Computed values

We ran DFT (PBEsol) on rock-salt zirconium nitride and found that its DOS within ~0.2 eV of EF is 0.337 states/eV per atom and its mean Fermi velocity ⟨vF⟩ is 10.09 10⁵ m/s.